AlGaInP3 (space group P3m1, no. 156), biaxially strained by -1% in the (0001) plane by TASK → hole mass (harmonic mean over directions) 0.309 m_e
HfSiC2 (space group R3m, no. 160) by optB88-vdW (remark: doubtful: it includes the strain energy of another functional's geometry) → energy of formation -0.18 eV per atom
TaSi2CGe2 (space group P3m1, no. 156) by PET-MAD-S 1.6 (machine-learned potential) → energy of formation 0.23 eV per atom
TaTiC2 (space group Pmmn, no. 59), +2.4% strain applied along the [100] axis by WC → density of states within about 0.2 eV of the Fermi level 0.305 states/eV per atom
Ir4WNb3Si4 (space group Pm, no. 6) by MACE-MPA-0 (machine-learned potential) → lowest optical phonon at the zone centre (negative if imaginary) 83.29 cm⁻¹
V3PdCd8 (space group P4/mmm) by MACE-MPA-0 (machine-learned potential) (remark: not the ground state) → energy of formation 0.19 eV per atom
InSe, sheet, +1% biaxial strain in its plane by PET-MAD-S 1.6 (machine-learned potential) (remark: without LO-TO splitting) → top optical phonon 226 cm⁻¹
HgZnSe2 (space group P3m1), +1.6% biaxial strain in the (10-10) plane, other dimensions held by r2SCAN meta-GGA → energy relative to the unstrained cell 4.997 meV/atom, mean in-plane stress, positive in tension 1.945 GPa